Computed values

formula; symmetry; case; functional; max(α_a, α_b, α_c) − min(α_a, α_b, α_c) for 300–1600 K (MD, DFT-corrected potential) [ppm/°C]
Zr₃GaC₂ (zirconium gallium carbide); P6₃/mmc; temperature: 1600; PET-MAD corrected by r²SCAN; 2.3